- MgRhPdZn [#216]: DFT-r2SCAN mean Bader atomic volume of magnesium 5.0 Å^3, mean Bader atomic volume of rhodium 20.2 Å^3, mean Bader atomic volume of palladium 19.6 Å^3, mean Bader atomic volume of zinc 11.9 Å^3
- CaCo4In6 [#121]: DFT-r2SCAN mean Bader atomic volume of calcium 14.7 Å^3, mean Bader atomic volume of cobalt 15.1 Å^3, mean Bader atomic volume of indium 23.9 Å^3
- Ti3Rh2In3 [#189]: DFT-r2SCAN mean Bader atomic volume of titanium 10.9 Å^3, mean Bader atomic volume of rhodium 21.4 Å^3, mean Bader atomic volume of indium 21.8 Å^3
- Mg3As2 [#137]: DFT-r2SCAN mean Bader atomic volume of magnesium 7.1 Å^3, mean Bader atomic volume of arsenic 48.6 Å^3
- Ca2AgAu4Zn3 [#115]: DFT-r2SCAN mean Bader atomic volume of calcium 14.4 Å^3, mean Bader atomic volume of silver 20.6 Å^3, mean Bader atomic volume of gold 26.4 Å^3, mean Bader atomic volume of zinc 15.8 Å^3
- Sc5TiRu6 [#71]: DFT-r2SCAN mean Bader atomic volume of scandium 9.9 Å^3, mean Bader atomic volume of titanium 9.8 Å^3, mean Bader atomic volume of ruthenium 22.0 Å^3
- Fe2Ni8Cu [C2/m]: DFT-r2SCAN mean Bader atomic volume of iron 10.2 Å^3, mean Bader atomic volume of nickel 11.0 Å^3, mean Bader atomic volume of copper 10.9 Å^3
- SrAu5 [F-43m]: DFT-r2SCAN mean Bader atomic volume of strontium 16.8 Å^3, mean Bader atomic volume of gold 21.2 Å^3
- BaAgGa [#198]: DFT-r2SCAN mean Bader atomic volume of barium 30.7 Å^3, mean Bader atomic volume of silver 29.8 Å^3, mean Bader atomic volume of gallium 26.5 Å^3
- ScIrCuIn [F-43m]: DFT-r2SCAN mean Bader atomic volume of scandium 10.2 Å^3, mean Bader atomic volume of iridium 24.4 Å^3, mean Bader atomic volume of copper 14.9 Å^3, mean Bader atomic volume of indium 16.7 Å^3
- Sc3RhPt2Ga3 [#189]: DFT-r2SCAN mean Bader atomic volume of scandium 10.5 Å^3, mean Bader atomic volume of rhodium 20.8 Å^3, mean Bader atomic volume of platinum 25.5 Å^3, mean Bader atomic volume of gallium 16.5 Å^3
- Ag3SeAt [#4]: r2SCAN+rVV10 mean Bader atomic volume of silver 20.6 Å^3, mean Bader atomic volume of selenium 25.1 Å^3, mean Bader atomic volume of astatine 39.0 Å^3
- BaPtAuAs2 [#129]: DFT-r2SCAN mean Bader atomic volume of barium 24.1 Å^3, mean Bader atomic volume of platinum 22.6 Å^3, mean Bader atomic volume of gold 23.0 Å^3, mean Bader atomic volume of arsenic 20.0 Å^3
- Au8In2Sb [#12]: DFT-r2SCAN mean Bader atomic volume of gold 20.9 Å^3, mean Bader atomic volume of indium 16.9 Å^3, mean Bader atomic volume of antimony 21.3 Å^3
- Y3ScSi2 [#71]: DFT-r2SCAN mean Bader atomic volume of yttrium 18.5 Å^3, mean Bader atomic volume of scandium 17.6 Å^3, mean Bader atomic volume of silicon 36.2 Å^3
- Ni3Rh4Ir2 [#12]: DFT-r2SCAN mean Bader atomic volume of nickel 10.2 Å^3, mean Bader atomic volume of rhodium 13.8 Å^3, mean Bader atomic volume of iridium 15.2 Å^3
- InV6Se8 [#2]: DFT-r2SCAN mean Bader atomic volume of indium 29.3 Å^3, mean Bader atomic volume of vanadium 10.9 Å^3, mean Bader atomic volume of selenium 26.1 Å^3
- Nb2Mn21C6 [Fm-3m]: DFT-r2SCAN mean Bader atomic volume of niobium 14.2 Å^3, mean Bader atomic volume of manganese 10.9 Å^3, mean Bader atomic volume of carbon 9.8 Å^3
- Ag2MgInS4 [#82]: DFT-r2SCAN mean Bader atomic volume of silver 21.8 Å^3, mean Bader atomic volume of magnesium 6.4 Å^3, mean Bader atomic volume of indium 18.9 Å^3, mean Bader atomic volume of sulfur 30.1 Å^3
- Ba7Hf(BO3)6 [#148]: DFT-r2SCAN mean Bader atomic volume of barium 24.3 Å^3, mean Bader atomic volume of hafnium 9.9 Å^3, mean Bader atomic volume of boron 1.7 Å^3, mean Bader atomic volume of oxygen 16.2 Å^3
- YNi4Al8 [I4/mmm]: DFT-r2SCAN mean Bader atomic volume of yttrium 14.8 Å^3, mean Bader atomic volume of nickel 20.3 Å^3, mean Bader atomic volume of aluminum 11.0 Å^3
- Y2FeCoSi2 [#115]: DFT-r2SCAN mean Bader atomic volume of yttrium 16.8 Å^3, mean Bader atomic volume of iron 13.7 Å^3, mean Bader atomic volume of cobalt 13.9 Å^3, mean Bader atomic volume of silicon 22.4 Å^3
- InAlP2Se8 [#16]: r2SCAN+rVV10 mean Bader atomic volume of indium 21.8 Å^3, mean Bader atomic volume of aluminum 6.1 Å^3, mean Bader atomic volume of phosphorus 14.9 Å^3, mean Bader atomic volume of selenium 37.3 Å^3
- BaAu3In [#63]: DFT-r2SCAN mean Bader atomic volume of barium 25.4 Å^3, mean Bader atomic volume of gold 27.4 Å^3, mean Bader atomic volume of indium 21.1 Å^3
- Ti2FeRh [#123]: DFT-r2SCAN mean Bader atomic volume of titanium 9.8 Å^3, mean Bader atomic volume of iron 16.3 Å^3, mean Bader atomic volume of rhodium 20.6 Å^3
- Ca2PdIn6 [P-3m1]: DFT-r2SCAN mean Bader atomic volume of calcium 15.7 Å^3, mean Bader atomic volume of palladium 24.1 Å^3, mean Bader atomic volume of indium 28.0 Å^3
- Sc3Ga2 [I4/mcm]: DFT-r2SCAN mean Bader atomic volume of scandium 13.0 Å^3, mean Bader atomic volume of gallium 31.3 Å^3
- WMo3Te2Se6 [#187]: r2SCAN+rVV10 mean Bader atomic volume of tungsten 14.6 Å^3, mean Bader atomic volume of molybdenum 14.5 Å^3, mean Bader atomic volume of tellurium 27.9 Å^3, mean Bader atomic volume of selenium 24.6 Å^3
- CuAgAuGa [#216]: DFT-r2SCAN mean Bader atomic volume of copper 11.9 Å^3, mean Bader atomic volume of silver 16.3 Å^3, mean Bader atomic volume of gold 20.1 Å^3, mean Bader atomic volume of gallium 12.9 Å^3
- PtAu15 [P-6m2]: DFT-r2SCAN mean Bader atomic volume of platinum 17.6 Å^3, mean Bader atomic volume of gold 17.4 Å^3
- alpha-AgI3O8: DFT-r2SCAN mean Bader atomic volume of silver 20.3 Å^3, mean Bader atomic volume of iodine 16.3 Å^3, mean Bader atomic volume of oxygen 15.7 Å^3
- LiAc(SO4)2 [#164]: DFT-r2SCAN mean Bader atomic volume of lithium 3.1 Å^3, mean Bader atomic volume of actinium 20.8 Å^3, mean Bader atomic volume of sulfur 3.4 Å^3, mean Bader atomic volume of oxygen 15.7 Å^3